First-principles data

tungsten [Im-3m], randomly distributed Cr_W substitutional defects, 6.0 defects per 100 lattice sites by GGA-PBEsol => smallest nearest-neighbour separation between chromium atoms 2.69 Å, shortest Cr–W distance 2.63 Å, smallest nearest-neighbour separation between tungsten atoms 2.64 Å